Simulation summary

a vacant In site near the interface of Al<sub>2</sub>O<sub>3</sub> with In-terminated InP(001) (0.2 Å from interface 1 toward the InP bulk, top cation-terminated (001) InP/Al<sub>2</sub>O<sub>3</sub> boundary, bonds to 3 O + 2 P) was studied in HSE06 (remark: one site in one model; the defect moves or rebonds away from this site; includes a wider rearrangement of the stack; not converged with the cell's size; this method missed its lab check), where its +1/-3 CTL relative to the InP VBM equals 1.27 eV, its E<sub>C</sub> − E<sub>t</sub> (+1/-3, InP) equals 0.05 eV, its (+1/-3) charge transition level above the VBM of amorphous Al<sub>2</sub>O<sub>3</sub> equals 2.99 eV and its E<sub>C</sub> − E<sub>t</sub> (+1/-3, a-Al<sub>2</sub>O<sub>3</sub>) equals 2.45 eV.

V_In near the In<sub>0.5</sub>Ga<sub>0.5</sub>As/InP(001) interface, with the In<sub>0.5</sub>Ga<sub>0.5</sub>As pseudomorphic (interface 1, 8.1 Å into In<sub>0.5</sub>Ga<sub>0.5</sub>As, 4×As coordination) was studied in HSE06 (remark: one site in one model; one charge is only metastable; the defect moves or rebonds away from this site; not converged with the cell's size; this method missed its lab check), where its +1/0 CTL relative to the InP VBM equals 1.25 eV and its E<sub>C</sub> − E<sub>t</sub> (+1/0, InP) equals 0.07 eV.

interstitial H near the HfO<sub>2</sub>/In-terminated InP(001) interface (1.3 Å into the InP from interface 2, the lower cation-terminated (001) face of InP against HfO2, bonded to 1 O at charge +1, bonded to 1 Hf + 1 In at charge -1) was studied in HISS (remark: one site in one model; a metastable level in HSE06; its depth differs with its charge; the same calculation in HSE06 missed its lab check), where its 0/-1 CTL relative to the InP VBM equals 0.88 eV.